Simulation summary

BaSrTi2Te6 in P-6m2, no. 187 by DFT-PBE => volume 32 Å^3/atom